Calculations on a (1 1 0)-oriented surface of ThIrBi in F4̄3m (12.0 Å thick film) with r2SCAN+SOC yield an ionization potential of 3.53 eV.
Calculations on a (0 1 0)-oriented surface of In₂B₂PAs₃ in Cm (5.6 Å thick film) with HSE12s yield an ionization potential of 5.23 eV.
Calculations on a neutral C-on-N antisite in a sheet of CuC4N2H4Cl2 (26-atom cell) with DFT-PBEsol yield an ionization potential of 5.40 eV.
With DFT-HSE06, we obtain for the (11-20) surface of BaCa2Br6 in P-31m (7.4 Å film) an ionization potential of 7.64 eV.
Calculations on the (110) surface of MnGa2O4 in C2/m (11.5 Å film) with DFT-HSE06 (remark: not the ground state) yield an ionization potential of 5.72 eV.
Calculations on a (1 0 0)-oriented surface of Al₅PSb₄ in I4̄ (9.5 Å thick film) with DFT-r2SCAN yield an ionization potential of 4.73 eV.
With DFT-HSE06, we obtain for the (100) surface of CrAsTe in Pca21 (9.4 Å film) an ionization potential of 5.27 eV.
With HISS, we obtain for a (112̄0)-oriented surface of InGaO₂ in R3̄m (6.0 Å thick film) an ionization potential of 4.55 eV.
With HSE06+D3, we obtain for a 2D slab of Hf₂ZrS₃Se₃ in P31m (number of layers: 2) (remark: doubtful) an ionization potential of 6.42 eV.
Calculations on a (0 1 0)-oriented surface of CdSnAsSb in Cc (13.4 Å thick film) with HLE16 yield an ionization potential of 5.98 eV.
With DFT-HSE06, we obtain for a (001) slab of sodium monophosphide (thickness ~10 Å, Cs replacing the outermost Na atoms) an ionization potential of 1.51 eV.
Calculations on a (1 0 0)-oriented surface of Cs₂CuBrCl₆ in I4/mmm (11.2 Å thick film) with DFT-PBEsol yield an ionization potential of 6.53 eV.